DFT results

Al<sub>2</sub>In<sub>2</sub>AsSb<sub>3</sub> in P1, (010) face, 11.0 Å slab
functional: HSE12s
theoretical bandgap: 1.08 eV

GaCa<sub>2</sub>Si in Amm2
functional: LDA
theoretical bandgap: 0.00 eV

SrHOBr in P6<sub>3</sub>mc, (11-20) face, 10.4 Å slab
functional: r²SCAN+D3(BJ)
theoretical bandgap: 4.89 eV

Co<sub>3</sub>W in I4/mmm, (100) face, 8.9 Å slab
functional: r2SCAN
remark: doubtful
theoretical bandgap: 0.00 eV

KCsO in C2/m, (001) face, 13.5 Å slab
functional: HSE06
theoretical bandgap: 1.41 eV

Ga<sub>2</sub>Cs<sub>2</sub>As<sub>2</sub>O, (110) thin film, roughly 8 angstroms thick, using the ordered phase's crystallographic axes, outermost cesium atoms replaced by potassium
functional: TASK
theoretical bandgap: 2.50 eV

AgYMg<sub>2</sub>, (110) thin film, roughly 7 Å in thickness, outermost Mg sites occupied by Hg
functional: optPBE-vdW
theoretical bandgap: 0.00 eV

Sn<sub>6</sub>Fe<sub>4</sub>Mg in I-42m, (001) face, 9.5 Å slab
functional: r2SCAN
theoretical bandgap: 0.00 eV

RhWTi<sub>2</sub> in P4/mmm, (110) face, 8.7 Å slab
functional: HSE03
theoretical bandgap: 0.00 eV

MnFe4 in Fmmm
functional: HISS
theoretical bandgap: 0.00 eV

AlNiPdHf in P-3m1, (10-10) face, 10.8 Å slab
functional: HSE06
theoretical bandgap: 0.00 eV

TiWO<sub>4</sub> in I4<sub>1</sub>md, (110) face, 11.9 Å slab
functional: OFR2
theoretical bandgap: 0.00 eV